DFT results

ordered Mg0.2Zn0.8Se (P3m1)
functional: r2SCAN, harmonic
lowest cell-doubling phonon frequency (r2SCAN, negative if imaginary): 10 cm-1
r2SCAN upper-to-lower edge frequency ratio of the lowest phonon band gap (1 if no gap): 1.178

Th2SeI2 (R-3m)
functional: r2SCAN+rVV10, harmonic
lowest cell-doubling phonon frequency (r2SCAN, negative if imaginary): -11 cm-1
highest Γ-point phonon frequency without LO-TO splitting (r2SCAN): 226 cm-1
r2SCAN frequency of the lowest optical mode at Γ (negative values denote imaginary frequencies): 62 cm-1
ω_max (r2SCAN): 228 cm-1
frequency of the most unstable phonon mode in r2SCAN with van der Waals corrections (negative, or 0 if none is unstable): -11 cm-1

RuTeSe (P213)
functional: r2SCAN+rVV10, harmonic
lowest cell-doubling phonon frequency (r2SCAN, negative if imaginary): 76 cm-1
highest Γ-point phonon frequency without LO-TO splitting (r2SCAN): 258 cm-1
r2SCAN frequency of the lowest optical mode at Γ (negative values denote imaginary frequencies): 117 cm-1
⟨ωph⟩ (r2SCAN): 186 cm-1
zero-point energy (r2SCAN): 34.7 meV/atom
r2SCAN ratio of the top to the bottom of the first phonon gap (1 if gapless): 1

ordered GaSb0.5As0.5 (I-42d)
functional: r2SCAN+rVV10, harmonic
lowest cell-doubling phonon frequency (r2SCAN, negative if imaginary): 52 cm-1
highest Γ-point phonon frequency without LO-TO splitting (r2SCAN): 258 cm-1
r2SCAN frequency of the lowest optical mode at Γ (negative values denote imaginary frequencies): 66 cm-1
⟨ωph⟩ (r2SCAN): 164 cm-1
zero-point energy (r2SCAN): 30.5 meV/atom
r2SCAN ratio of the top to the bottom of the first phonon gap (1 if gapless): 1.03

NbAg2KSe4 (Ama2)
functional: r2SCAN+rVV10, harmonic
lowest cell-doubling phonon frequency (r2SCAN, negative if imaginary): -25 cm-1
highest Γ-point phonon frequency without LO-TO splitting (r2SCAN): 316 cm-1
r2SCAN frequency of the lowest optical mode at Γ (negative values denote imaginary frequencies): 14 cm-1
ω_max (r2SCAN): 321 cm-1
r2SCAN most negative phonon frequency (0 if no imaginary modes): -25 cm-1

Pt2Ba4Br (R-3m)
functional: r2SCAN+rVV10, harmonic
lowest cell-doubling phonon frequency (r2SCAN, negative if imaginary): 8 cm-1
highest Γ-point phonon frequency without LO-TO splitting (r2SCAN): 118 cm-1
r2SCAN frequency of the lowest optical mode at Γ (negative values denote imaginary frequencies): 20 cm-1
⟨ωph⟩ (r2SCAN): 74 cm-1
zero-point energy (r2SCAN): 13.8 meV/atom
r2SCAN ratio of the top to the bottom of the first phonon gap (1 if gapless): 1

Mg4CdTe5 (P3m1)
functional: r2SCAN+rVV10, harmonic
lowest cell-doubling phonon frequency (r2SCAN, negative if imaginary): 7 cm-1
highest Γ-point phonon frequency without LO-TO splitting (r2SCAN): 286 cm-1
r2SCAN frequency of the lowest optical mode at Γ (negative values denote imaginary frequencies): 14 cm-1
⟨ωph⟩ (r2SCAN): 148 cm-1
zero-point energy (r2SCAN): 27.5 meV/atom
r2SCAN ratio of the top to the bottom of the first phonon gap (1 if gapless): 1.07

VBO4 (I-4)
functional: r2SCAN+rVV10, harmonic
lowest cell-doubling phonon frequency (r2SCAN, negative if imaginary): 18 cm-1
highest Γ-point phonon frequency without LO-TO splitting (r2SCAN): 1050 cm-1
r2SCAN frequency of the lowest optical mode at Γ (negative values denote imaginary frequencies): 137 cm-1
⟨ωph⟩ (r2SCAN): 532 cm-1
zero-point energy (r2SCAN): 99.0 meV/atom
r2SCAN ratio of the top to the bottom of the first phonon gap (1 if gapless): 1.42

SnPtYLi (F-43m)
functional: r2SCAN+rVV10, harmonic
lowest cell-doubling phonon frequency (r2SCAN, negative if imaginary): 68 cm-1
highest Γ-point phonon frequency without LO-TO splitting (r2SCAN): 330 cm-1
r2SCAN frequency of the lowest optical mode at Γ (negative values denote imaginary frequencies): 117 cm-1
⟨ωph⟩ (r2SCAN): 175 cm-1
zero-point energy (r2SCAN): 32.6 meV/atom
r2SCAN ratio of the top to the bottom of the first phonon gap (1 if gapless): 1.11